Computed values

| compound | system | method | remark | result |
|---|---|---|---|---|
| rs-GaN with 16.7 cation% Mg and 8.33 cation% Ta | zero pressure, one Ga36Mg8Ta4N48 SQS | r2SCAN meta-GGA | not checked against measurements | lattice constant a 4.267 Å |
| zinc blende AlN with P on 4.17% of the anion sites | unstrained Al48P2N46 supercell | DFT-LDA | not checked against measurements | lattice constant a 4.386 Å |
| rutile TiO2 supercell (16 formula units) with 1 In and 1 Ta substituting for Ti atoms | lowest-energy arrangement identified, zero stress, space group Cm (No. 8), axes of the ideal rutile cell with a ≤ b | r²SCAN+rVV10 | not checked against measurements; the rutile cell can't hold a distortion that may lower it | lattice constant a 4.616 Å; lattice constant b 4.616 Å; lattice constant c 2.980 Å; volume per formula unit 31.74 Å³; largest deviation of a cell angle from 90° 0.1 degrees |
| layered hexagonal phase of GaN containing magnesium at 8.33% and zirconium at 8.33% of the cation sites, constrained to stay flat | epitaxially strained to the (0001) plane of the wurtzite phase at -2% biaxial strain, single Ga40Mg4Zr4N48 SQS | DFT (PBEsol) | not checked against measurements | lattice constant a 3.172 Å; lattice constant c 5.234 Å |